First-principles data

Tl₃Se₂F (C2/c, No. 15) by r²SCAN+rVV10 => average Bader volume of Tl 26.0 Å3, average Bader volume of Se 30.9 Å3, average Bader volume of F 13.5 Å3
LaTi(PO₄)₂ (C2, No. 5) by r²SCAN+U => average Bader volume of La 18.9 Å3, average Bader volume of Ti 8.4 Å3, average Bader volume of P 2.8 Å3, average Bader volume of O 15.2 Å3
RaVS₃ (Cmc2₁, No. 36) by r²SCAN => average Bader volume of Ra 30.2 Å3, average Bader volume of V 9.2 Å3, average Bader volume of S 27.4 Å3
BaPtSb₂ (Cmcm, No. 63) by r²SCAN+rVV10 => average Bader volume of Ba 27.2 Å3, average Bader volume of Pt 25.6 Å3, average Bader volume of Sb 29.3 Å3
K2Cu3P4O12F4 (P21/c) by r²SCAN+U => average Bader volume of K 19.0 Å3, average Bader volume of Cu 10.3 Å3, average Bader volume of P 2.8 Å3, average Bader volume of O 15.0 Å3, average Bader volume of F 15.0 Å3
Mg₂Al₃Si₂ (C2/m, No. 12) by r²SCAN => average Bader volume of Mg 6.5 Å3, average Bader volume of Al 16.2 Å3, average Bader volume of Si 30.7 Å3
Sr₃Ag₂Si₄ (C2/m, No. 12) by r²SCAN => average Bader volume of Sr 19.8 Å3, average Bader volume of Ag 26.7 Å3, average Bader volume of Si 26.7 Å3
BaSrRhAs (Amm2, No. 38) by r²SCAN+rVV10 => average Bader volume of Ba 28.6 Å3, average Bader volume of Sr 20.8 Å3, average Bader volume of Rh 30.0 Å3, average Bader volume of As 31.8 Å3
CrNb₂Te₆ (C2/m, No. 12) by r²SCAN+rVV10 => average Bader volume of Cr 12.0 Å3, average Bader volume of Nb 15.6 Å3, average Bader volume of Te 33.2 Å3
YbAuCd (Pnma) by r²SCAN => average Bader volume of Yb 17.3 Å3, average Bader volume of Au 29.1 Å3, average Bader volume of Cd 22.2 Å3
Fr₂TlRhF₆ (Fm3̄m, No. 225) by r²SCAN => average Bader volume of Fr 37.8 Å3, average Bader volume of Tl 26.0 Å3, average Bader volume of Rh 11.9 Å3, average Bader volume of F 14.7 Å3
Ba₈IrAu₃ (C222, No. 21) by r²SCAN => average Bader volume of Ba 47.8 Å3, average Bader volume of Ir 44.1 Å3, average Bader volume of Au 51.1 Å3
CoAuSb2 (P-3m1) by r²SCAN => average Bader volume of Co 12.6 Å3, average Bader volume of Au 22.6 Å3, average Bader volume of Sb 22.2 Å3
Y₅Co₂Ge (I4/mcm, No. 140) by r²SCAN => average Bader volume of Y 19.4 Å3, average Bader volume of Co 27.5 Å3, average Bader volume of Ge 38.4 Å3
Sr₂HgUS₅ (Cmc2₁, No. 36) by r²SCAN+rVV10 => average Bader volume of Sr 19.0 Å3, average Bader volume of Hg 22.7 Å3, average Bader volume of U 19.5 Å3, average Bader volume of S 28.2 Å3
RbNaWS₄ (P2₁/m, No. 11) by r²SCAN+rVV10 => average Bader volume of Rb 28.1 Å3, average Bader volume of Na 9.8 Å3, average Bader volume of W 14.9 Å3, average Bader volume of S 34.9 Å3